{"formula": "bare Co(0001)", "case": "O atom (bonded to C, and to 3 Co of the surface) of intact adsorbed MeCHO, coverage 1.19 per nm²", "xc": "r2SCAN ΔSCF on r2SCAN+rVV10 geometries", "remark": "not checked against measurements", "core-level O 1s binding-energy shift (relative to O bonded to C in gaseous MeCHO, after adding the adsorbate-free surface's work function) [eV]": -2.09, "initial-state part of the O 1s shift (relative to O bonded to C in gaseous MeCHO, after adding the adsorbate-free surface's work function) [eV]": 2.29, "final-state (screening) part of the O 1s shift (relative to O bonded to C in gaseous MeCHO, after adding the adsorbate-free surface's work function) [eV]": -4.38}
{"formula": "dried amorphous SiO2 substrate with exposed, strained silicon sites and 1.4 × 10¹⁴ free OH groups per cm²", "case": "O atom (in C2F3O2; bonded to C, and to Si of the surface) of reacted CF3COOH (split into C2F3O2 (on Si) and H (on O)), adsorbed at an areal density of 0.69/nm²", "xc": "PBEsol ΔSCF on r2SCAN+rVV10 geometries", "remark": "not checked against measurements; one small patch, and a learned potential made the glass; the surface is metastable, as it has a lower form; other products may be lower", "O 1s core-electron binding energy shift (ΔCEBE) relative to O bound to C in an isolated CF3COOH molecule [eV]": 0.28}
{"formula": "SiO2 on Si(110)", "case": "O atom (bonded to 2 Si at 1.62 to 1.63 Å with an angle of 131°; 5.9 Å into the amorphous SiO2 from the interface) in a stack", "xc": "PBEsol ΔSCF on HSE06 geometries", "remark": "atoms' shifts narrowly missed their lab check; one small model of the interface", "core-level shift (CLS) of O 1s from its mean binding energy at interior sites of the amorphous SiO2 [eV]": 0.07, "initial-state (IS) term of the O 1s core-level shift (CLS) with the mean line inside the amorphous SiO2 taken as zero [eV]": 0.05, "O 1s binding-energy shift due to final-state effects (reference: average line inside the amorphous SiO2 film) [eV]": 0.02}
{"formula": "amorphous InGaZnO4 (cooled at 270 K/ps)", "case": "O atom (of a hydroxyl; neighbours Ga at 1.85 Å (which has 4 O), In at 2.21 Å (5 O); H at 0.967 Å; 0.97 Å from the defect) at interstitial H (charge +1; as a hydroxyl; nearest metals Ga at 2.5 Å, In at 2.7 Å, Zn at 3.0 Å, In at 3.2 Å and Ga at 3.6 Å)", "xc": "r2SCAN ΔSCF", "remark": "a learned potential made the glass; without the cell's charged background, about 0.2 eV higher per unit of positive charge", "O 1s core-level binding energy shift relative to the O average in the defect-free film [eV]": 2.11}
{"formula": "indium zinc oxide (amorphous, 1 In per 5 Zn)", "case": "O atom (neighbours Zn at 1.84 Å (which has 3 O), Zn at 1.96 Å (4 O), Zn at 1.99 Å (3 O), Zn at 2.03 Å (4 O); 1.88 Å from the defect) at an O vacancy (charge 0; the missing O was bonded to 1 In and 4 Zn; nearest metals Zn at 1.7 Å, Zn at 1.7 Å, In at 2.3 Å, Zn at 2.3 Å and Zn at 2.4 Å)", "xc": "LAK ΔSCF on r2SCAN geometries", "remark": "not checked against measurements; a learned potential made the glass; it may ionize in a larger cell", "O 1s core-level binding energy shift relative to the O average in the defect-free film [eV]": 0.13}
{"formula": "OH/H-terminated Si(100)-(2×1) (one of each per dimer, all OH on the same side of the dimer row)", "case": "O atom (in C3H7O; bonded to C, and to Si of the surface) of reacted acetone (turned into C3H7O (with H from the slab, on Si)), adsorbed at an areal density of 0.85/nm²", "xc": "PBEsol ΔSCF on r2SCAN+rVV10 geometries", "remark": "not checked against measurements; other products may be lower", "core-level O 1s binding-energy shift (relative to O bonded to C in gaseous acetone) [eV]": -2.00}
{"formula": "indium zinc oxide (amorphous, 1 In per 1 Zn)", "case": "O atom (neighbours Zn at 1.99 Å (which has 3 O), In at 2.08 Å (5 O), In at 2.11 Å (5 O), Zn at 2.42 Å (4 O); 2.39 Å from the defect) at an O vacancy (charge 0; the missing O was bonded to 1 In and 3 Zn; nearest metals Zn at 1.5 Å, Zn at 1.7 Å, Zn at 1.7 Å, Zn at 2.7 Å and In at 3.0 Å)", "xc": "HSE06 ΔSCF on r2SCAN geometries", "remark": "not checked against measurements; a learned potential made the glass; it may ionize in a larger cell; includes a lasting rearrangement of the glass", "O 1s core-level binding energy shift relative to the O average in the defect-free film [eV]": 0.07}
{"formula": "Ru(0001) (clean surface)", "case": "O atom (in C8H10ORu; bonded to C, and to Ru of the surface) of reacted RuCpEt(CO)2 (split into C8H10ORu (on Ru) and CO (on Ru)), adsorbed at an areal density of 0.99/nm²", "xc": "r2SCAN ΔSCF on r2SCAN+rVV10 geometries", "remark": "not checked against measurements; other products may be lower", "core-level O 1s binding-energy shift (relative to O bonded to C in gaseous RuCpEt(CO)2, after adding the adsorbate-free surface's work function) [eV]": -2.37, "initial-state part of the O 1s shift (relative to O bonded to C in gaseous RuCpEt(CO)2, after adding the adsorbate-free surface's work function) [eV]": 0.55, "final-state (screening) part of the O 1s shift (relative to O bonded to C in gaseous RuCpEt(CO)2, after adding the adsorbate-free surface's work function) [eV]": -2.92}
{"formula": "sinoite (disilicon dinitride oxide)", "case": "fluorine at the oxygen position, charge +1, atom: O with 2 Si at 1.62 Å, 3.3 Å from the defect", "xc": "r2SCAN ΔSCF", "remark": "such values missed their lab check", "change in oxygen 1s binding energy from its perfect-crystal value [eV]": 0.68, "initial-state contribution to the O 1s core-level shift relative to the perfect crystal [eV]": 0.67, "final-state term of the O 1s CLS (referenced to the defect-free bulk) [eV]": 0.01}
{"formula": "Ir(111) (clean surface)", "case": "O atom (bonded to 3 Ir of the surface) of adsorbed atomic O, adsorbed at an areal density of 0.98/nm²", "xc": "r2SCAN ΔSCF on r2SCAN+rVV10 geometries", "remark": "not checked against measurements", "ΔBE(O 1s) vs. O bonded to 2 H in gas-phase H2O, after adding the work function Φ of the adsorbate-free surface [eV]": -4.18, "initial-state O 1s binding energy shift (vs. O bound to 2 H in gaseous H2O, work function of the adsorbate-free surface added) [eV]": 2.44, "O 1s binding-energy shift due to final-state effects, relative to oxygen bonded to 2 hydrogen atoms in gaseous H2O, after adding the work function of the surface without adsorbates [eV]": -6.62}
{"formula": "amorphous 5:1:3 indium-gallium-zinc oxide", "case": "O atom (of a hydroxyl; neighbours Zn at 2.25 Å (which has 5 O), In at 2.33 Å (6 O), In at 2.48 Å (5 O); H at 0.969 Å; 0.97 Å from the defect) at interstitial H (charge +1; as a hydroxyl; nearest metals Zn at 2.6 Å, In at 2.8 Å, Zn at 2.8 Å, In at 2.9 Å and Ga at 3.0 Å)", "xc": "r2SCAN ΔSCF", "remark": "a learned potential made the glass; includes a lasting rearrangement of the glass; without the cell's charged background, about 0.2 eV higher per unit of positive charge", "O 1s core-level binding energy shift relative to the O average in the defect-free film [eV]": 1.17}
{"formula": "amorphous In-Ga-Zn oxide (In:Ga:Zn = 3:1:2)", "case": "O atom (neighbours Zn at 1.89 Å (which has 4 O), In at 2.06 Å (5 O), In at 2.14 Å (5 O), In at 2.52 Å (6 O); 3.4 Å from the defect) at an O vacancy (charge 0; the missing O was bonded to 2 In, 1 Ga and 1 Zn; nearest metals In at 1.5 Å, In at 1.7 Å, Ga at 2.3 Å, Zn at 2.9 Å and Ga at 3.4 Å)", "xc": "HSE06 ΔSCF on r2SCAN geometries", "remark": "not checked against measurements; a learned potential made the glass; includes a lasting rearrangement of the glass", "O 1s core-level binding energy shift relative to the O average in the defect-free film [eV]": -0.25}
{"formula": "surface-hydroxylated m-HfO2(-111) (2.3 OH_t and 2.3 OH_br per nm²)", "case": "O atom (bonded to C, and to Hf of the surface) of intact adsorbed MeCHO, adsorbed at an areal density of 0.76/nm²", "xc": "PBEsol ΔSCF on r2SCAN+rVV10 geometries", "remark": "not checked against measurements; a bond of the surface opens", "core-level O 1s binding-energy shift (relative to O bonded to C in gaseous MeCHO) [eV]": -2.77}
{"formula": "magnesium oxide (MgO)", "case": "magnesium vacancy, charge -2, atom: O with 5 Mg at 1.98 to 2.05 Å, 2.2 Å from the defect", "xc": "PBEsol ΔSCF on r2SCAN geometries", "remark": "such values missed their lab check", "change in oxygen 1s binding energy from its perfect-crystal value [eV]": -1.43}
{"formula": "amorphous SiO2 with an amorphous HfO2 overlayer", "case": "O atom (bonded to 1 Si at 1.63 Å and 2 Hf at 2.08 to 2.22 Å; 4.7 Å from the defect's centre; 1.0 Å into the amorphous HfO2 from the interface) at an O vacancy (charge -2; 3.1 Å into the amorphous SiO2 from the interface) in a stack", "xc": "r2SCAN ΔSCF on HSE06 geometries", "remark": "atoms' shifts narrowly missed their lab check; one small model of the interface", "O 1s BE shift (reference: mean peak position inside the amorphous HfO2, defect absent) [eV]": 0.27}
{"formula": "O-covered Mo(110) (0.50 ML, threefold sites, 2×1)", "case": "O atom (bonded to C, and to 2 Mo of the surface; O-C 1.19 Å, O-surface Mo 2.40 to 2.56 Å) of intact adsorbed Mo(CO)6, adsorbed at an areal density of 0.89/nm²", "xc": "RPBE ΔSCF on r2SCAN+rVV10 geometries", "remark": "not checked against measurements; at best metastable, as a reacted form is lower", "core-level shift (CLS) of O 1s, after addition of the surface's pre-adsorption work function, with respect to O bound to C in the free hexacarbonylmolybdenum(0) molecule [eV]": -2.06}
{"formula": "Rh(111) (clean surface)", "case": "O atom (bonded to 3 Rh of the surface) of adsorbed atomic O, adsorbed at an areal density of 1.01/nm²", "xc": "RPBE ΔSCF on r2SCAN+rVV10 geometries", "remark": "not checked against measurements", "ΔBE(O 1s) vs. O bonded to 2 H in gas-phase H2O, after adding the work function Φ of the adsorbate-free surface [eV]": -4.96}
{"formula": "hydroxylated anatase TiO2(001) slab with 4.7 terminally bound OH per nm² of surface", "case": "O atom (in C6H15O3Ti; bonded to C and Ti) of the adsorbed product of the step O-Ti(OiPr)3* + H2O → O-Ti(OH)(OiPr)2* + iPrOH (earlier: Ti(OiPr)4 binds at O-H and loses OiPr as iPrOH), adsorbed at an areal density of 0.78/nm²", "xc": "PBEsol ΔSCF on r2SCAN+rVV10 geometries", "remark": "not checked against measurements; the real surface's full reconstruction is left out; the product may have lower forms", "core-level O 1s binding-energy shift (relative to O bonded to C and Ti in gaseous Ti(OiPr)4) [eV]": 0.05}
{"formula": "N-incorporated SiO2 on the polar surfaces of 4H-SiC", "case": "O atom (bonded to 2 Si at 1.62 to 1.64 Å with an angle of 134°; 6.0 Å into the amorphous SiO2 from the interface at the C face (000-1) of 4H-SiC) in a stack", "xc": "HSE06 ΔSCF", "remark": "atoms' shifts narrowly missed their lab check; one small model of the interface", "core-level shift (CLS) of O 1s from its mean binding energy at interior sites of the amorphous SiO2 [eV]": 0.13}
{"formula": "amorphous 4:2:3 indium-gallium-zinc oxide", "case": "O atom (of a hydroxyl; neighbours In at 2.17 Å (which has 5 O), In at 2.32 Å (6 O), In at 2.34 Å (6 O); H at 0.974 Å; 0.97 Å from the defect) at interstitial H (charge +1; as a hydroxyl; nearest metals Zn at 2.4 Å, In at 2.4 Å, In at 2.7 Å, In at 2.8 Å and In at 3.0 Å)", "xc": "r2SCAN ΔSCF", "remark": "a learned potential made the glass; without the cell's charged background, about 0.2 eV higher per unit of positive charge", "O 1s core-level binding energy shift relative to the O average in the defect-free film [eV]": 1.14}
{"formula": "amorphous 2:2:1 indium-gallium-zinc oxide", "case": "O atom (of a hydroxyl; neighbours Ga at 1.90 Å (which has 4 O), In at 2.26 Å (5 O); H at 0.975 Å; 0.97 Å from the defect) at interstitial H (charge -1; as a hydroxyl; nearest metals Ga at 2.3 Å, Ga at 2.8 Å, In at 2.9 Å, Zn at 2.9 Å and In at 3.3 Å)", "xc": "LAK ΔSCF on r2SCAN geometries", "remark": "a learned potential made the glass; metals trap two of the electrons, and in HSE06 such forms are almost never as stable as charge +1; includes a lasting rearrangement of the glass; without the cell's charged background, about 0.2 eV higher per unit of positive charge", "O 1s core-level binding energy shift relative to the O average in the defect-free film [eV]": 1.11}
{"formula": "TiN(001)/a-HfO2/TiN(001) stack", "case": "O atom (bonded to 3 Hf at 2.07 to 2.18 Å; 4.1 Å into the amorphous HfO2 from the electrode's outer plane) in a stack", "xc": "r2SCAN ΔSCF", "remark": "atoms' shifts narrowly missed their lab check; one small model of the interface; the stack has a lower, rebuilt form; the shift's zero is unsure by a few tenths of an eV", "O 1s core-level shift with respect to the mean binding energy in a-HfO2 3–5.5 Å from the metal [eV]": -0.21}
{"formula": "amorphous 5:1:6 indium-gallium-zinc oxide", "case": "O atom (neighbours Zn at 2.01 Å (which has 4 O), In at 2.14 Å (5 O), In at 2.23 Å (5 O), In at 2.32 Å (6 O)), pristine, quenched model 4", "xc": "r2SCAN ΔSCF", "remark": "not checked against measurements; a learned potential made the glass", "O 1s core-level binding energy shift relative to the O average in the defect-free film [eV]": -0.22}
{"formula": "Al2O3 on Si(001)", "case": "O atom (bonded to 1 Si at 1.61 Å and 1 Al at 1.74 Å with an angle of 168°; 3.3 Å from the defect's centre; 1.2 Å into the amorphous Al2O3 from the interface) at a Si dangling bond (backed by three Si) (charge 0; spin moment 1 μB; 0.6 Å into the Si from the interface) in a stack", "xc": "HSE06 ΔSCF", "remark": "atoms' shifts narrowly missed their lab check; one small model of the interface; the mean of any spin-split line", "O 1s BE shift (reference: mean peak position inside the amorphous Al2O3, defect absent) [eV]": -1.07}
{"formula": "a-Al2O3 functionalized with OH at 7.2 groups/nm²", "case": "O atom (in C2F3O2; bonded to C; accepting 2 H bonds from O) of reacted CF3COOH (split into C2F3O2 (on Al) and H (on O)), adsorbed at an areal density of 0.90/nm²", "xc": "PBEsol ΔSCF on r2SCAN+rVV10 geometries", "remark": "not checked against measurements; one small patch, and a learned potential made the glass; the surface is metastable, as it has a lower form; other products may be lower", "O 1s core-electron binding energy shift (ΔCEBE) relative to O bound to C in an isolated CF3COOH molecule [eV]": -1.70}
{"formula": "Al-incorporated HfO2/SiO2 on Si(001)", "case": "O atom (bonded to 4 Hf at 2.08 to 2.42 Å; 4.8 Å into the amorphous HfO2 from the SiO2/HfO2 interface nearest the channel's upper face) in a stack", "xc": "PBEsol ΔSCF on HSE06 geometries", "remark": "atoms' shifts narrowly missed their lab check; one small model of the interface; a final state kept from drawing electrons into an empty level; includes this model's interface dipole", "O 1s binding energy minus its mean inside the amorphous SiO2 on the top side of the channel [eV]": -0.79, "O 1s binding energy shift due to initial-state effects, relative to the line averaged over the interior of the amorphous SiO2 film on the channel's upper side [eV]": 0.61, "core-hole relaxation part of the O 1s chemical shift with respect to the interior average of the amorphous SiO2 on the channel's upper surface [eV]": -1.40}
{"formula": "Si(001)/SiO2/Hf0.5Zr0.5O2 stack", "case": "O atom (bonded to 2 Si at 1.65 to 1.66 Å with an angle of 139°; 2.6 Å from the defect's centre; 2.9 Å into the amorphous SiO2 from the Si/SiO2 interface at the channel's upper face) at an O vacancy (charge 0; 2.2 Å into the amorphous SiO2 from the Si/SiO2 interface at the channel's upper face) in a stack", "xc": "HSE06 ΔSCF", "remark": "atoms' shifts narrowly missed their lab check; one small model of the interface", "ΔEB(O 1s) relative to the average inside the defect-free amorphous SiO2 on the upper channel surface [eV]": -0.39}
{"formula": "clean (010)-oriented NiSi surface (Pnma convention, b shorter than a and c)", "case": "O atom (bonded to C) of intact adsorbed CO2, adsorbed at an areal density of 0.89/nm²", "xc": "r2SCAN ΔSCF on r2SCAN+rVV10 geometries", "remark": "not checked against measurements; the thin slab distorts; the surface is metastable, as it has a lower form", "ΔBE(O 1s) vs. O bonded to C in CO2(g) (adsorbate-free surface work function Φ added) [eV]": -6.14, "initial-state component of the O 1s binding energy shift with respect to O bound to C in gaseous CO2, vacuum-referenced by adding the adsorbate-free surface's work function [eV]": -2.12, "O 1s core-level shift minus its initial-state part, both relative to O bonded to C in gas-phase CO2 and with the adsorbate-free surface work function added [eV]": -4.02}
{"formula": "indium gallium oxide (amorphous, 3 In per 1 Ga)", "case": "O atom (neighbours In at 2.11 Å (which has 6 O), In at 2.12 Å (5 O), In at 2.25 Å (5 O), In at 2.26 Å (6 O)), pristine, quenched model 1", "xc": "HSE06 ΔSCF on r2SCAN geometries", "remark": "not checked against measurements; a learned potential made the glass", "O 1s core-level binding energy shift relative to the O average in the defect-free film [eV]": 0.20}
{"formula": "bixbyite In2O3", "sg": "Ia-3", "case": "N on O's site, charge -1, atom: O with 4 In at 2.14 to 2.30 Å, 2.9 Å from the defect", "xc": "r2SCAN ΔSCF", "remark": "such values missed their lab check", "change in oxygen 1s binding energy from its perfect-crystal value [eV]": -0.65, "initial-state contribution to the O 1s core-level shift relative to the perfect crystal [eV]": -0.63, "final-state term of the O 1s CLS (referenced to the defect-free bulk) [eV]": -0.02}
{"formula": "amorphous 1:1:2 indium-gallium-zinc oxide", "case": "O atom (neighbours Zn at 2.05 Å (which has 4 O), In at 2.18 Å (6 O), In at 2.21 Å (5 O), In at 2.29 Å (5 O); 2.87 Å from the defect) at an O vacancy holding one H (charge +1; as H on metal; the missing O was bonded to 1 In, 1 Ga and 2 Zn; nearest metals Zn at 1.9 Å, Ga at 1.9 Å, In at 2.2 Å, Zn at 2.4 Å and In at 3.4 Å)", "xc": "LAK ΔSCF on r2SCAN geometries", "remark": "not checked against measurements; a learned potential made the glass; without the cell's charged background, about 0.2 eV higher per unit of positive charge", "O 1s core-level binding energy shift relative to the O average in the defect-free film [eV]": -0.49}
{"formula": "amorphous SiO2 on amorphous InGaZnO4 (model 2)", "case": "O atom (bonded to 1 H at 1.00 Å, 1 Zn at 1.87 Å and 1 In at 2.03 Å; bonded to the added H; 5.1 Å into the amorphous InGaZnO4 from the interface) at W on Ga's site with added H (charge +4; 5.9 Å into the amorphous InGaZnO4 from the interface) in a stack", "xc": "PBEsol ΔSCF on HSE06 geometries", "remark": "atoms' shifts narrowly missed their lab check; one small model of the interface; includes a wider rearrangement of the stack", "O 1s BE shift vs. the same atom without the defect [eV]": 1.84, "initial-state component of the O 1s CLS vs. the same atom in the defect-free cell [eV]": 1.14, "final-state contribution to the O 1s core-level shift relative to the same atom without the defect [eV]": 0.70}